Simulation summary

CH2C(C)OH/Rh(211); rev-vdW-DF2 (remark: this method missed its lab check); formation energy relative to CH4(g), H2O(g) and H2(g): 2.57 eV
Ni(EtCp) adsorbed on Ni-terminated δ-Ni2Si(100) (axes b < a < c); r²SCAN+rVV10//rev-vdW-DF2 (remark: the same calculation in rev-vdW-DF2 missed its lab check); formation energy E_f with respect to solid nickel and gaseous CH4 and H2: 5.76 eV
CH3C(O)CHCCHC/Ir(111); r²SCAN+rVV10//rev-vdW-DF2 (remark: the same calculation in rev-vdW-DF2 missed its lab check); formation energy relative to CH4(g), H2O(g) and H2(g): 6.04 eV
CH3C(O)NCH adsorbed on Ru(0001); RPBE//rev-vdW-DF2 (remark: the same calculation in rev-vdW-DF2 missed its lab check); formation energy referenced to gas-phase CH4, NH3, H2O and H2: 4.32 eV
N_O in a-InGaZnO4 (cooling rate 270 K/ps), for E_F at the conduction band minimum and ½N2 and ½O2 reservoirs, at the oxygen site formerly bound to gallium at 1.83 and 1.99 Å and indium at 2.21 and 2.45 Å; DD-PBE0 (remark: a learned potential made the glass; not checked against measurements, and a related check on crystals missed; a single hole may be bound too weakly; one site in one model; may include the glass's own relaxation); formation energy of the defect in the 0 charge state: 4.83 eV
interstitial H atom in the vicinity of the a-Al2O3/a-In3GaZn2O8 interface, 0.5 Å into the amorphous Al2O3 from interface 2, bonded to 1 O in charge +1 and to 1 In + 1 Zn in charge -1, E_F at the VBM of amorphous In3GaZn2O8, vs. H2 molecules; hybrid DFT (HSE06) (remark: one site in one model; its depth differs with its charge; not checked against measurements); formation energy, charge state +1: -3.12 eV
CH3NCH/Mo(321); r²SCAN+rVV10//rev-vdW-DF2 (remark: the same calculation in rev-vdW-DF2 missed its lab check); formation energy relative to CH4(g), NH3(g) and H2(g): 0.87 eV
O vacancy in the vicinity of the a-In3GaZn2O8/a-HfO2 interface, with the Fermi level at the a-In3GaZn2O8 VBM and O2 molecules as reference state, 3.4 Å into a-HfO2 from interface 2, 4 hafnium neighbors; DFT (r2SCAN) (remark: one site in one model; a lower structure may be missing; not checked against measurements); formation energy, charge state +2: 0.36 eV
O vacancy in the vicinity of the a-InGaZnO4/a-SiO2 interface, 0.1 Å deep in a-SiO2 from interface 2, bonded to 2 In and 1 Si, for E_F at the valence band edge of a-InGaZnO4 and O2 molecules as the reservoir; HISS (remark: one site in one model; not checked against measurements); formation energy, charge state +1: 3.08 eV; formation energy, charge state 0: 5.11 eV
surface-bound (CH3)3CN on silicon-terminated tetragonal WSi2(112); rev-vdW-DF2 (remark: this method missed its lab check); formation energy relative to CH4(g), NH3(g) and H2(g): 1.74 eV
H at an O vacancy site in amorphous In Zn oxide with In and Zn in the atomic ratio 5:1, mean over 6 sites with 3 In around the site, Fermi level at the conduction band minimum, against ½O2 and ½H2; hybrid DFT (HSE06) (remark: a learned potential made the glass; not checked against measurements; some of its traps are shallow in r2SCAN, and may ionise in a larger cell); formation energy of the defect in the -1 charge state: 4.77 eV
fluorine substituting for oxygen in amorphous indium gallium zinc oxide (In:Ga:Zn = 2:1:2), at an O site with original bond lengths of 1.82 and 1.85 Å (Ga–O) and 1.98 Å (Zn–O), E_F at the CBM, relative to ½F2 and ½O2; hybrid DFT (HSE06) (remark: a learned potential made the glass; not checked against measurements; one site in one model); formation energy of the defect in the +1 charge state: -0.84 eV
near-interfacial V_Si center in a Si4O5N2-on-Si(001) stack, 4-fold Si-coordinated site in Si, 8.9 Å away from interface 2, E_F = E_V(Si), μ from elemental Si; hybrid DFT (HSE06) (remark: one site in one model; the defect moves or rebonds away from this site; not checked against measurements); formation energy, charge state -2: 5.90 eV
chlorine substituting for oxygen in amorphous indium gallium zinc oxide (In:Ga:Zn = 2:1:1), fourfold oxygen site, In–O bonds of 2.10, 2.17, 2.19 and 2.38 Å before substitution, ε_F at the CBM, ½Cl2 and ½O2 as references; DFT (r2SCAN) (remark: a learned potential made the glass; not checked against measurements; one site in one model; in a larger cell the conduction band may take its electrons); formation energy of the defect in the -1 charge state: 2.26 eV
MoO(NH3)Cl2* on the Mo/N-terminated β-Mo2N(001) surface; rev-vdW-DF2 (remark: this method missed its lab check; some starts fell apart, so it may be short-lived); formation energy E_f with respect to solid molybdenum and gaseous HCl, NH3, H2O and H2: -5.18 eV
Al(N(CH3)2)(Me-amd) adsorbed on Al/Ir-terminated IrAl(110), Me-amd: N,N'-dimethylacetamidinate; optB88-vdW//rev-vdW-DF2 (remark: the same calculation in rev-vdW-DF2 missed its lab check); ΔE_form (ref. Al(s), CH4(g), NH3(g), H2(g)): 1.83 eV
Ti(CH3NCH2)(N(CH3)2)3 adsorbed on Si-terminated TiSi(210) (axes b < c < a); rev-vdW-DF2 (remark: this method missed its lab check); ΔE_form (ref. Ti(s), CH4(g), NH3(g), H2(g)): 4.15 eV
PO adsorbed on Ni/Si-terminated NiSi(111); RPBE//rev-vdW-DF2 (remark: the same calculation in rev-vdW-DF2 missed its lab check); formation energy relative to H2O(g), PH3(g) and H2(g): -1.09 eV
Al(N(CH3)2) adsorbed on Al-terminated Al3Ti(110); rev-vdW-DF2 (remark: this method missed its lab check); ΔE_form (ref. Al(s), CH4(g), NH3(g), H2(g)): 0.95 eV
interstitial oxygen in amorphous indium zinc oxide (In:Zn = 1:1), mean over sites, Fermi level at the conduction band minimum, against ½O2; HISS (remark: a learned potential made the glass; not checked against measurements, and a related check on crystals missed); formation energy of the defect in the 0 charge state: 0.72 eV; formation energy of the defect in the -2 charge state: -1.22 eV
cyclo[C(CH3)CH2CH2CH2CH2] adsorbed on Si-terminated ZrSi2(021) (axes c < a < b); RPBE//rev-vdW-DF2 (remark: the same calculation in rev-vdW-DF2 missed its lab check); E_f (vs. CH4(g), H2(g)): 5.57 eV
Al(dmap) adsorbed on Al/Ni-terminated NiAl(110), dmap: 1-dimethylamino-2-propoxide; optB88-vdW//rev-vdW-DF2 (remark: the same calculation in rev-vdW-DF2 missed its lab check); formation energy E_f with respect to solid aluminum and gaseous CH4, H2O, NH3 and H2: 1.70 eV
TiNBr* on N/Ti-terminated TiN(100); rev-vdW-DF2 (remark: this method missed its lab check); ΔE_form (ref. Ti(s), HBr(g), NH3(g), H2(g)): -1.77 eV
CH3NHCH2 adsorbed on Al/Co-terminated CoAl(110); rev-vdW-DF2 (remark: this method missed its lab check); formation energy relative to CH4(g), NH3(g) and H2(g): 1.17 eV